isolated neutral Sc–In atom pair, ΔE = E_pair − ΣE_atom, lowest electronic state identified
functional: scalar-relativistic LDA
remark: not checked against measurements
interatomic potential at 0.3 Å: 6910.1 eV
interatomic potential at 0.35 Å: 4651.3 eV
interatomic potential at 0.4 Å: 3259.2 eV
interatomic potential at 0.45 Å: 2356.8 eV
interatomic potential at 0.5 Å: 1753.6 eV
interatomic potential at 0.6 Å: 1006.2 eV

amorphous Ga-Zn-O with Ga:Zn = 5:1, Zn atom (bonded to 4 O; 2.86 Å from the defect) at an O vacancy (charge +2; the missing O was bonded to 1 Ga and 2 Zn; nearest metals Ga at 2.3 Å, Zn at 2.9 Å, Ga at 2.9 Å, Zn at 2.9 Å and Ga at 3.3 Å)
functional: LAK on r2SCAN geometries
remark: such values missed their lab check; a learned potential made the glass; the sign means little, as η is near 1
⁶⁷Zn NQCC (C_Q): -24.6 MHz